Simulation summary

compound & space group & functional & result \\
\hline
MgAgGa$_4$ & F$\bar{4}$3m & r2SCAN & imaginary part of the interband dielectric function at 3 eV 8.8; imaginary part of the interband dielectric function at 5 eV 2.5 \\
Bi$_5$Rh$_2$O$_{12}$ & C2/m & r2SCAN & imaginary part of the interband dielectric function at 3 eV 3.2; imaginary part of the interband dielectric function at 5 eV 7.2 \\
Ca$_3$Ga$_4$Ge$_2$ & P$\bar{6}$2m & r2SCAN & imaginary part of the interband dielectric function at 3 eV 15; imaginary part of the interband dielectric function at 5 eV 4.9 \\
La$_2$RhAl$_3$ & R$\bar{3}$m & r2SCAN & imaginary part of the interband dielectric function at 0.5 eV 70; imaginary part of the interband dielectric function at 0.75 eV 51; imaginary part of the interband dielectric function at 1 eV 51; imaginary part of the interband dielectric function at 1.25 eV 40; imaginary part of the interband dielectric function at 1.5 eV 36; imaginary part of the interband dielectric function at 2 eV 22 \\
TiPd$_5$In$_4$ & P4/mmm & r2SCAN & imaginary part of the interband dielectric function at 3 eV 9.6; imaginary part of the interband dielectric function at 5 eV 8.5 \\
Ba$_2$Pd$_5$Sn$_4$ & Fmmm & r2SCAN & imaginary part of the interband dielectric function at 3 eV 9.2; imaginary part of the interband dielectric function at 5 eV 6.8 \\
Pd2ZnIn & P4/mmm & r2SCAN & imaginary part of the interband dielectric function at 3 eV 7.7; imaginary part of the interband dielectric function at 5 eV 6.8 \\
Ca$_5$Au$_2$Ga$_2$ & Cmce & r2SCAN & imaginary part of the interband dielectric function at 3 eV 3.3; imaginary part of the interband dielectric function at 5 eV 6.5 \\
Y$_2$RuCu & Fm$\bar{3}$m & r2SCAN & imaginary part of the interband dielectric function at 3 eV 9.5; imaginary part of the interband dielectric function at 5 eV 9.7 \\
HoRhIn & P$\bar{6}$2m & r2SCAN & imaginary part of the interband dielectric function at 3 eV 14; imaginary part of the interband dielectric function at 5 eV 7.1 \\
Rh$_2$SiSb & P2$_1$/m & r2SCAN & imaginary part of the interband dielectric function at 3 eV 15; imaginary part of the interband dielectric function at 5 eV 12 \\
Ba2Au3ZnGe4 & P-4m2 & r2SCAN & imaginary part of the interband dielectric function at 3 eV 13; imaginary part of the interband dielectric function at 5 eV 6.5 \\
Ca$_2$InSn$_5$ & Pbam & r2SCAN & imaginary part of the interband dielectric function at 0.5 eV 129; imaginary part of the interband dielectric function at 0.75 eV 90; imaginary part of the interband dielectric function at 1 eV 74; imaginary part of the interband dielectric function at 1.25 eV 48; imaginary part of the interband dielectric function at 1.5 eV 37; imaginary part of the interband dielectric function at 2 eV 19 \\
SrRhIrSn$_2$ & P4/nmm & r2SCAN & imaginary part of the interband dielectric function at 3 eV 8.2; imaginary part of the interband dielectric function at 5 eV 6.0 \\
CRh3Tm & Pm-3m & r2SCAN & imaginary part of the interband dielectric function at 0.5 eV 20; imaginary part of the interband dielectric function at 0.75 eV 22; imaginary part of the interband dielectric function at 1 eV 26; imaginary part of the interband dielectric function at 1.25 eV 32; imaginary part of the interband dielectric function at 1.5 eV 22; imaginary part of the interband dielectric function at 2 eV 21 \\
LaY$_2$Cu$_4$Ge$_4$ & Immm & r2SCAN & imaginary part of the interband dielectric function at 0.5 eV 41; imaginary part of the interband dielectric function at 0.75 eV 19; imaginary part of the interband dielectric function at 1 eV 13; imaginary part of the interband dielectric function at 1.25 eV 14; imaginary part of the interband dielectric function at 1.5 eV 18; imaginary part of the interband dielectric function at 2 eV 16 \\